DFT results

crystal, space group, system, theory, remark, result
wurtzite cadmium telluride, P6₃mc, "substitutional Ag on the Cd site (AgCd), at the chemical potential limit most favorable to the defect", r2SCAN+rVV10 with HSE06 band edges, -, formation energy (E_F = E_g/2) 0.26 eV
Ag2HgSnS4, I-42m, "(101) surface, ending in half a plane of Hg over S, from the bulk band edges", HSE06, -, IP 6.0 eV
monoclinic hafnium oxide, P2₁/c, substitutional S on the O site paired with the H interstitial (S_O–Hᵢ), HSE06, S_O–H_i(+5) may not be converged; a level of S_O–H_i may be missing, net spin moment at charge +5 0 Bohr magnetons
wurtzite beryllium oxide, -, "interstitial F diffusion, 1- charge state", RPA+ on HSE06's orbitals, this method missed its lab check, diffusion barrier in the (0 0 1) plane 0.60 eV
Fe2(SeO3)3, P63/m, "(11-22) surface, ending in O (out of SeO) over 2 O (out of 3 O), SeO, 2 Fe (out of Fe2SeO), SeO (out of Fe2SeO), O (out of 3 O), Se (out of SeO) and O, from the bulk band edges", HSE06, -, electron affinity χ 3.9 eV
Ti2PTe2, R-3m, -, r2SCAN+rVV10, -, lattice strain on going from bulk to free-standing monolayer -0.2 %; repeat distance per layer in the bulk 9.66 Å; shortest interatomic distance between layers 3.99 Å
Nb0.25Mo0.75, Im-3m, random alloy, r2SCAN, -, ⟨d_NN(Nb–Nb)⟩ 2.80 Å; average first-neighbour Nb–Mo interatomic distance 2.77 Å; ⟨d_NN(Mo–Mo)⟩ 2.75 Å
Al2Mo3O12, Pbcn, "interstitial O, in the growth that favours it most", r2SCAN with HSE06 band edges, -, formation energy (E_F = E_g/2) 2.54 eV
Na2PtSe2, Cmc21, "(010) surface, ending in Se over Na, from the bulk band edges", HSE06, -, electron affinity χ 3.0 eV
Ti3V2O9, C2/c, "(100) surface, ending in O over Ti", r2SCAN+U, -, offset of occupied surface levels above the VB edge 0.28 eV; mean in-plane tensile surface stress 2.4 N/m
Ca₂Al₂Hf₂O₉, Pbcn, "Hf-on-Ca antisite (HfCa), at the chemical potential limit most favorable to the defect", r2SCAN with HSE06 band edges, -, formation energy at the VBM for charge state +2 -7.76 eV; formation energy at the VBM for charge state +1 -2.42 eV; formation energy at the VBM for charge state 0 3.20 eV; formation energy at the VBM for charge state -1 8.93 eV; formation energy at the VBM for charge state -2 15.51 eV
orthorhombic Ga4SnO7, No. 31, "substitutional Nd on the Sn site, growth conditions most conducive to defect formation", r2SCAN with HSE06 band edges, further charges may be stable, formation energy at the VBM for charge state +1 -1.42 eV
barium hexafluorostannate (BaSnF₆), R-3, substitutional La on the Ba site (LaBa), r2SCAN with HSE06 band edges, -, no. of unpaired e⁻ (charge +1) 0.00; no. of unpaired e⁻ (charge 0) 1; no. of unpaired e⁻ (charge -1) 0.00
dicalcium aluminate (Ca₂Al₂O₅), Fmmm, Al-on-Ca antisite (AlCa), r2SCAN with HSE06 band edges, further charges may be stable, no. of unpaired e⁻ (charge +1) 0.00; no. of unpaired e⁻ (charge -1) 0.00; no. of unpaired e⁻ (charge -2) 1
Y2Mo3O12, P-421m, self-trapped electron, r2SCAN, -, polaron binding energy 0.67 eV; level position below the CBM 1.84 eV; lattice distortion energy 1.17 eV; hopping barrier 0.36 eV
barium zinc pyrophosphate (BaZnP₂O₇), P-1, "(001) face, top layer BaO, then 2 O", r2SCAN, -, offset of occupied surface levels above the VB edge 0.59 eV; mean in-plane tensile surface stress -0.5 N/m